Calculated properties

## gaseous CoCl(CO)2, name: dicarbonylchlorocobalt
ωB97X-D3(BJ) results
Co–Cl interatomic distance: 2.147 Å
centre-to-ligand Co–C distance: 1.895 Å
C–Co–C angle: 101 °
minimum C-Co-Cl angle: 129 °
maximum C-Co-Cl angle: 130 °

## gaseous CoCl2(NHMe2), name: dichloro(dimethylamine)cobalt
ωB97X-D3(BJ) results
centre-to-ligand Co–Cl distance: 2.167 Å
Co–N interatomic distance: 2.071 Å
Cl–Co–Cl angle: 153 °
minimum Cl-Co-N angle: 103 °
maximum Cl-Co-N angle: 104 °

## gaseous CoCl2(AsH3)
PBE0-D3(BJ) results
Co-Cl internuclear separation (center-ligand): 2.131 Å
Co-As internuclear separation (center-ligand): 2.511 Å
intrinsic atomic orbital partial charge on the central cobalt: 1.13 e
q(Co) of the central atom from Bader analysis: 1.08 e

## gaseous CoCl2(tmeda), name: dichloro(tetramethylethylenediamine)cobalt
ωB97X-D3(BJ) results
centre-to-ligand Co–Cl distance: 2.213 Å
centre-to-ligand Co–N distance: 2.130 Å
Cl–Co–Cl angle: 131 °
minimum Cl-Co-N angle: 107 °
maximum Cl-Co-N angle: 108 °
N–Co–N angle: 87 °

## gas-phase ligand-exchange reaction CoCl<sub>2</sub> + Al(CH<sub>3</sub>)<sub>3</sub> → Co(CH<sub>3</sub>)Cl + Al(CH<sub>3</sub>)<sub>2</sub>Cl
ωB97X-D3(BJ) results
Co–Cl bond distance (reacting bond, first reactant): 2.09 Å
first-reactant Mayer bond order for the Co–Cl bond that undergoes reaction: 1.13
atomic charge of Co in the first reactant from Hirshfeld population analysis: 0.44 e
internuclear distance of the reacting Al–C bond in the second reactant: 1.96 Å
MBO of the reacting Al–C bond in reactant 2: 1.05
Hirshfeld charge on Al in the second reactant: 0.59 e

## abstraction transition state of CoCl<sub>2</sub>(g) + H(g) → CoCl(g) + HCl(g), S = 1 pathway
ωB97X-D3(BJ) results
d(Co–Cl) of the breaking bond: 2.13 Å
Mayer bond order of the breaking Co–Cl bond: 0.86
r_H–Cl (forming bond): 1.73 Å
MBO of the forming H–Cl bond: 0.32

## the gas-phase protolysis Co(tmeda)Cl2 + HI → Co(tmeda)ClI + HCl, tmeda: tetramethylethylenediamine
ωB97X-D3(BJ) results
Co–Cl bond distance (reacting bond, first reactant): 2.21 Å
first-reactant Mayer bond order for the Co–Cl bond that undergoes reaction: 0.85
atomic charge of Co in the first reactant from Hirshfeld population analysis: 0.26 e
internuclear distance of the reacting H–I bond in the second reactant: 1.61 Å
MBO of the reacting H–I bond in reactant 2: 0.99

## gaseous CoCl2(NH2)⁺, sextet, cation of: amidodichlorocobalt
ωB97X-D3(BJ) results
centre-to-ligand Co–Cl distance: 2.043 Å
Co–N interatomic distance: 1.989 Å
Cl–Co–Cl angle: 139 °
angle subtended at Co by Cl and N: 111 °